{"compound": "IrMg₄", "space_group": "I4/m", "method": "r2SCAN", "permittivity at 633 nm (ε1)": 0.02, "permittivity at 633 nm (ε2)": 21}
{"compound": "ScPtGaSi", "space_group": "Cmc21", "method": "r2SCAN", "permittivity at 633 nm (ε1)": 5.3, "permittivity at 633 nm (ε2)": 24}
{"compound": "Bi₂La₄AsN₂", "space_group": "C2/m", "method": "r²SCAN+rVV10", "permittivity at 633 nm (ε1)": 8.9, "permittivity at 633 nm (ε2)": 3.9}
{"compound": "Zn₂Au₁₀Sr", "space_group": "Fmmm", "method": "r2SCAN", "permittivity at 633 nm (ε1)": -18, "permittivity at 633 nm (ε2)": 14}
{"compound": "IrNi", "space_group": "R-3m", "method": "r2SCAN", "permittivity at 633 nm (ε1)": -22, "permittivity at 633 nm (ε2)": 28}
{"compound": "RhZr₆Sb₂", "space_group": "P-62m", "method": "r2SCAN", "permittivity at 633 nm (ε1)": 1.5, "permittivity at 633 nm (ε2)": 21}
{"compound": "GaAuPdHf", "space_group": "F-43m", "method": "r2SCAN", "permittivity at 633 nm (ε1)": -8.1, "permittivity at 633 nm (ε2)": 17}
{"compound": "ZnAu₂Ag₃", "space_group": "Cmmm", "method": "r2SCAN", "permittivity at 633 nm (ε1)": -17, "permittivity at 633 nm (ε2)": 4.6}
{"compound": "Au₆PdCa", "space_group": "P4/mmm", "method": "r2SCAN", "permittivity at 633 nm (ε1)": -7.7, "permittivity at 633 nm (ε2)": 10}
{"compound": "Pt₂RhRuLa₆", "space_group": "R3", "method": "r2SCAN", "permittivity at 633 nm (ε1)": -0.04, "permittivity at 633 nm (ε2)": 17}
{"compound": "La3ScMg4", "space_group": "P4/mmm", "method": "r2SCAN", "permittivity at 633 nm (ε1)": -9.4, "permittivity at 633 nm (ε2)": 17}
{"compound": "ThP₂", "space_group": "Pnma", "method": "r2SCAN", "permittivity at 633 nm (ε1)": 22, "permittivity at 633 nm (ε2)": 13}
{"compound": "Ga₂Mg₅La", "space_group": "Immm", "method": "r2SCAN", "permittivity at 633 nm (ε1)": -6.2, "permittivity at 633 nm (ε2)": 25}
{"compound": "Zn₂Cu₈Ti", "space_group": "C2/m", "method": "r2SCAN", "permittivity at 633 nm (ε1)": -9.2, "permittivity at 633 nm (ε2)": 33}
{"compound": "ScNiAuZn", "space_group": "F-43m", "method": "r2SCAN", "permittivity at 633 nm (ε1)": -6.0, "permittivity at 633 nm (ε2)": 11}
{"compound": "AuCuYSi₂", "space_group": "I-4m2", "method": "r2SCAN", "permittivity at 633 nm (ε1)": 0.68, "permittivity at 633 nm (ε2)": 17}
{"compound": "Nb₄YN₆", "space_group": "Cmcm", "method": "r2SCAN", "permittivity at 633 nm (ε1)": -2.7, "permittivity at 633 nm (ε2)": 21}
{"compound": "SnGa₃Ba₂", "space_group": "Pmm2", "method": "r2SCAN", "permittivity at 633 nm (ε1)": -0.58, "permittivity at 633 nm (ε2)": 17}
{"compound": "SnPt₂Mg₂", "space_group": "Immm", "method": "r2SCAN", "permittivity at 633 nm (ε1)": -4.1, "permittivity at 633 nm (ε2)": 8.1}
{"compound": "SrCu2BSe4", "space_group": "I-42m", "method": "r2SCAN", "permittivity at 633 nm (ε1)": 4.5, "permittivity at 633 nm (ε2)": 1.8}
{"compound": "Ga₆Ni₄Ba", "space_group": "P-6m2", "method": "r2SCAN", "permittivity at 633 nm (ε1)": -10, "permittivity at 633 nm (ε2)": 18}
{"compound": "GaRh₂Sr₂", "space_group": "C2/c", "method": "r2SCAN", "permittivity at 633 nm (ε1)": 1.8, "permittivity at 633 nm (ε2)": 19}
{"compound": "Au₄Ag₃Pd₂", "space_group": "C2/m", "method": "r2SCAN", "permittivity at 633 nm (ε1)": -6.9, "permittivity at 633 nm (ε2)": 12}
{"compound": "GaAu₂LaGe", "space_group": "P4/nmm", "method": "r2SCAN", "permittivity at 633 nm (ε1)": 1.1, "permittivity at 633 nm (ε2)": 18}